DFT (PBEsol) predicts that niobium oxide (Nb4O5) (No. 137) has a shear modulus of 119 GPa and a Young's modulus of 308 GPa.
DFT (r2SCAN) gives zinc chromium nitride (ZnCrN2) (No. 33) a formation energy of -0.41 eV per atom.
r²SCAN+rVV10 gives praseodymium gallium telluride (PrGaTe2) (No. 26) a formation energy of -1.14 eV per atom.
Boltzmann equation in r²SCAN, with Ca's mass set to 137 gives Ca2HfO4 (Pbam) (temperature: 300, mass of: Ca, mass: 137.0) a share of the lattice thermal conductivity that is tunnelling between modes at 300 K by the Boltzmann equation in r2SCAN, with one element's mass changed of 4.01 %, a share of the heat-carrying phonons' scattering that is by four-phonon collisions at 300 K by the Boltzmann equation in r2SCAN, with one element's mass changed of 5.8 %, a free path beyond which half of the heat is carried at 300 K by the Boltzmann equation in r2SCAN, with one element's mass changed of 41.4 nm, a lattice thermal conductivity along a at 300 K by the Boltzmann equation in r2SCAN, with one element's mass changed of 6.35 W/(m K), a lattice thermal conductivity along b at 300 K by the Boltzmann equation in r2SCAN, with one element's mass changed of 6.25 W/(m K) and a lattice thermal conductivity along c at 300 K by the Boltzmann equation in r2SCAN, with one element's mass changed of 11.19 W/(m K).
DFT (r2SCAN) gives In3Se2S2 (R-3m) a spin polarisation of the current, negative for the minority spin of 0.00 %, a lowest plasma frequency of any direction of 0.98 eV, a highest plasma frequency of any direction of 4.01 eV, a resistivity times mean free path of 38.1 10⁻¹⁶ Ω m², a resistivity times mean free path, along the best axis of 26.3 10⁻¹⁶ Ω m² and a resistivity times mean free path, along the worst axis of 362.9 10⁻¹⁶ Ω m².
DFT (r2SCAN) predicts that intermetallic Ca2Cu2Ga (No. 71) has a density of 4.50 g/cm³, an energy above competing phases of -7 meV/atom, a cohesive energy of 3.26 eV/atom and a states at Fermi level of 0.42 per eV per atom.
linear response in r²SCAN predicts that zirconium titanium oxide (ZrTi2O) (No. 65) has an electron-phonon coupling λ of 0.33.
r²SCAN+rVV10 predicts that magnesium scandium telluride (MgSc2Te4) (No. 227) has a lattice thermal conductivity along a at 300 K by the Boltzmann equation in r2SCAN of 3.84 W/(m K), a lattice thermal conductivity along b at 300 K by the Boltzmann equation in r2SCAN of 3.84 W/(m K), a lattice thermal conductivity along c at 300 K by the Boltzmann equation in r2SCAN of 3.84 W/(m K), a free path beyond which half of the heat is carried at 300 K by the Boltzmann equation in r2SCAN of 79.0 nm, a mean lattice thermal conductivity with one isotope of each element at 300 K by the Boltzmann equation in r2SCAN of 3.89 W/(m K) and a share of the heat-carrying phonons' scattering that is by four-phonon collisions at 300 K by the Boltzmann equation in r2SCAN of 12.3 %.
a calculation of effective masses (r²SCAN on HSE06's structure, without spin-orbit coupling) gives bismuth molybdenum oxide (Bi14MoO24) (No. 1) a distance from the electrons' edge to the other spin's of 0.00 eV, an electrons' distance to the next band at their edge of 0.44 eV, a holes' least distance to the next band, among the states near their edge of 0.02 eV, a hole mass in the lightest direction of 6.72 mₑ, a hole mass in the heaviest direction of 11.89 mₑ and a distance from the holes' edge to the other spin's of 0.00 eV.
ensemble Monte Carlo (on r²SCAN's valleys corrected by HSE06, with an input set by hand) predicts that cesium copper zirconium sulfide (CsCuZrS3) (No. 63) (bands: hse06, direction: fastest, kelvin: 300, field: 100, length: 50, screening: 0.08) (remark: with an input chosen by hand, with couplings borrowed from higher states, still rising where the simulation ends) has a maximum drift velocity of electrons of 0.86 10⁷ cm/s.
the Boltzmann equation for a metal (r²SCAN, scaled by Ziman's formula, with PBEsol's spin-orbit correction) gives CaLaPt2P2 (P-6m2) (spin-orbit: if heavy) a phonon-limited resistivity at 77 K by Ziman's formula of 3.71 μΩ cm.
G0W0 from r²SCAN, with spin-orbit coupling where it matters, at 300 K predicts that AgIn2PSe2 (No. 119) has a density-of-states mass of the electrons by G0W0 of 0.08 mₑ.
r²SCAN+rVV10 with the gap of HSE06, with independent particles predicts that BaCdGeTe4 (No. 40) has a highest principal long-wave refractive index of 2.94 and an energy of the single oscillator that stands for its dispersion of 3.8 eV.
phonons at Γ and the response to a field (r²SCAN) gives niobium nickel selenide (Nb2Ni3Se8) (No. 55) a static permittivity, as AMSET was given it of 18.1 and a polar phonon's effective energy of 20 meV.
HSEsol, of the electrons alone, at long wavelengths predicts that magnesium mercury telluride (Mg2HgTe3) (No. 44) has a birefringence of 0.070 and a refractive index of 2.538.
r²SCAN, quasi-harmonic to first order predicts that ZrCoGa (P-62m) has a mean linear thermal expansion at 300 K by r2SCAN of 10.04 10⁻⁶/K, a mean linear thermal expansion from 300 to 1000 K by r2SCAN of 10.6 10⁻⁶/K, a mean Grüneisen parameter at 300 K by r2SCAN of 1.67 and a thermal pressure coefficient at 300 K by r2SCAN of 4.25 MPa/K.